Q: What does rev-vdW-DF2//r2SCAN+rVV10 give for (cyclopentadienyl)tris(dimethylamido)hafnium adsorbed on a full inhibitor layer of butylphosphonic acid (bound by BuPO3H2 → PC4H10O3* + ½ H2; 5.4 per nm²) on bare W(110) slab (lateral cell area: 1.48 nm²) (remark: not checked against measurements)?
A: The molecular adsorption energy (negative if bound) is -0.61 eV.

Q: What does optB88-vdW//r2SCAN+rVV10 give for ethanol adsorbed on TiN(111) ending in a complete oxygen layer at the would-be nitrogen sites, with every third O atom bonded to H (lateral cell area: 0.93 nm²) (remark: not checked against measurements)?
A: The molecular adsorption energy (negative if bound) is -0.83 eV.

Q: What does r2SCAN+rVV10 give for MoF6 adsorbed on a full inhibitor layer of ethanol (bound by EtOH + OH* → C2H5O* + H2O; 3.4 per nm²), less one molecule per cell, on amorphous SiO2 with 4.1 OH per nm² (1.45 nm² cell) (remark: not checked against measurements; one patch of a glass that a learned potential made; the slab has a lower form)?
A: The molecular adsorption energy (negative if bound) is -0.36 eV.

Task: estimate the r2SCAN+rVV10 result for H2O adsorbed on a full inhibitor layer of acetylacetone (enol) (bound by Hacac + OH* → C5H7O2* + H2O; 2.0 per nm²) on amorphous TiO2 with 4.1 OH per nm² (1.46 nm² cell) (remark: this method missed its lab check on layers' densities and losses; one patch of a glass that a learned potential made).
Answer: molecular adsorption energy (negative if bound) -0.69 eV

Q: What does rev-vdW-DF2//r2SCAN+rVV10 give for MoO2Cl2 adsorbed on a full inhibitor layer of (dimethylamino)trimethylsilane (bound by SiMe3(NMe2) + H* → SiC3H9* + C2H7N; 2.5 per nm²) on amorphous HfO2 with 6.7 OH per nm² (1.19 nm² cell) (remark: not checked against measurements; one patch of a glass that a learned potential made)?
A: The molecular adsorption energy (negative if bound) is -0.83 eV.

Q: What does optB88-vdW//r2SCAN+rVV10 give for tricarbonyl(1,3-cyclohexadiene)ruthenium adsorbed on a full inhibitor layer of ethanol (bound by EtOH → C2H5O* + ½ H2; 5.7 per nm²), less one molecule per cell, on bare Ru(0001) slab (lateral cell area: 1.57 nm²) (remark: not checked against measurements; it binds more strongly between the inhibitors)?
A: The molecular adsorption energy (negative if bound) is -0.88 eV.

Task: estimate the HSE06-D3(BJ)//r2SCAN+rVV10 result for tetrakis(dimethylamido)hafnium adsorbed on a full inhibitor layer of trichloro(propyl)silane (bound by Si(nPr)Cl3 + H* → SiC3H7Cl2* + HCl; 2.6 per nm²), less one molecule per cell, on amorphous Si3N4 with 4.3 NH2 and 4.3 NH per nm² (1.16 nm² cell) (remark: not checked against measurements; a better pose may have been missed; one patch of a glass that a learned potential made; the slab has a lower form).
Answer: molecular adsorption energy (negative if bound) -0.69 eV

Task: estimate the r2SCAN+rVV10 result for HfCl4 adsorbed on a full inhibitor layer of acetic acid (bound by AcOH → C2H3O2* + ½ H2; 7.2 per nm²), less one molecule per cell, on bare Pt(111) slab (lateral cell area: 1.67 nm²) (remark: not checked against measurements).
Answer: molecular adsorption energy (negative if bound) -1.20 eV